Simulation summary

SiN:H (Si-rich, amorphous, H content 13 at.%, model Si52N56H16), reaction Si-N + HCl → Si-Cl + H-N of one molecule with one Si-N bond, one scissile bond of 1.76 Å, chosen for a low-energy TS, Si under attack linked to 3 N and 1 Si, leaving-group N linked to 3 Si at 106° and 117° to the scissile bond
functional: r2SCAN on r2SCAN+rVV10 geometries
remark: barely checked against measurements; the glass is a bond-switching model; probably about 0.2 eV too low, to judge by coupled cluster on molecules; the highest of 2 saddles; the attacked bond doesn't fully break
saddle-point energy (isolated molecule + pristine glass taken as zero): 0.15 eV
activation energy relative to the molecule's lowest-energy state next to the bond: 0.24 eV

a-InGaZnO4, reaction Ga-O + NH3 → Ga-NH2 + H-O of one molecule with one Ga-O bond, for one 2 Å Ga–O bond chosen for a low-energy transition state, attacked Ga bonded to 5 O, leaving O bonded to 2 Ga and 2 In at 93°, 100° and 121° to that bond
functional: r2SCAN on r2SCAN+rVV10 geometries
remark: barely checked against measurements; a learned potential made the glass; other bonds change too; probably about 0.2 eV too low, to judge by coupled cluster on molecules; the search is unsure in glasses with a metal; the attacked bond doesn't fully break
saddle-point energy (isolated molecule + pristine glass taken as zero): 0.61 eV

F-Si(110) surface with each top Si atom singly terminated, etch step (*Si)(*SiF)2SiF + Cl(g) → (*Si)(*SiF)SiClF + *SiF• (Cl• breaking the Si-Si chain bond), cell area 1.25 nm²
functional: rev-vdW-DF2//r2SCAN+rVV10
remark: r2SCAN+rVV10 missed its lab check on barriers; a barrierless path may exist; a lower path may exist; any barrier to the etchant's arrival is left out; other bonds change too; semilocal DFT tends to lower or remove radicals' barriers; the saddle covers only a later part of the step; the saddle may be that of another motion; without the halogen atom's spin-orbit coupling
TS energy relative to isolated reactants: -0.26 eV

Ge(100)-(2×1) surface with every surface dimer terminated by one H per atom, etch step (*Ge)2(*GeH)GeCl + Cl(g) → (*Ge)2GeCl2 + *GeH• (Cl• breaking the Ge-Ge dimer bond), 1.28 nm² supercell
functional: RPBE//r2SCAN+rVV10
remark: r2SCAN+rVV10 missed its lab check on barriers; a barrierless path may exist; a lower path may exist; its electronic state is in doubt; semilocal DFT tends to lower or remove radicals' barriers; the etchant has already bound at the start; the saddle may be that of another motion; without the halogen atom's spin-orbit coupling
transition state energy with respect to the separated reactants: -1.14 eV

hydroxylated α-cristobalite SiO2(101) with 4.9 single silanols per nm², reaction O-AlEt2* + O3 → O-AlEt(OOOEt)* (oxidant's insertion; following O-H* + AlEt3 → O-AlEt2* + C2H6; the grafted Al is bonded to one O and one OH of the surface), 1.63 nm² supercell
functional: RPBE//r2SCAN+rVV10
remark: not checked against measurements; a barrierless path may exist; a lower path may exist; a spin crossing wasn't calculated; its electronic state is in doubt; one determinant describes ozone poorly
E_TS relative to separated reactants: -0.75 eV
energy barrier of the reverse step: 2.15 eV

β-Si3N4(0001) surface with 6.0 OH groups and 6.0 NH groups per nm², etch step (*N)SiF3 + HF(g) + HF(g) → *NH + HF(g) + SiF4(g) (HF breaking the last Si-N back bond, with a second HF as the proton's relay; once the site has reacted with 2 HF), cell area 1.50 nm²
functional: HSE06-D3(BJ)//r2SCAN+rVV10 with a CCSD(T) cluster correction
remark: r2SCAN+rVV10 missed its lab check on barriers; the surface is metastable, as it has a lower form
TS energy relative to isolated reactants: 0.80 eV

a-SiO2 with OH:Si = 1:6 (Si36O75H6 cell), reaction Si-OH + HBr → Si-Br + H2O of one molecule with one Si-OH bond, at one typical 1.61 Å bond of the attacked SiO4 unit, leaving O attached to 1 H and 1 Si, its other bond at 125° to this one
functional: rev-vdW-DF2 on r2SCAN+rVV10 geometries
remark: barely checked against measurements; the glass is a bond-switching model; probably about 0.2 eV too low, to judge by coupled cluster on molecules; a higher saddle may lie on the way
saddle-point energy (isolated molecule + pristine glass taken as zero): 1.13 eV
activation energy relative to the molecule's lowest-energy state next to the bond: 1.45 eV

fluorosilicate glass (SiOF) with 7 atomic percent fluorine (model composition Si36F8O68), reaction Si-F + H2S → Si-SH + HF of one molecule with one Si-F bond, attack at a single representative 1.58 Å bond, on a four-coordinate Si with F at 1.58 Å and O at 1.61, 1.61 and 1.61 Å, departing F bound to 1 Si
functional: r2SCAN on r2SCAN+rVV10 geometries
remark: barely checked against measurements; the glass is a bond-switching model; probably about 0.2 eV too low, to judge by coupled cluster on molecules
saddle-point energy (isolated molecule + pristine glass taken as zero): 2.11 eV
activation energy relative to the molecule's lowest-energy state next to the bond: 1.04 eV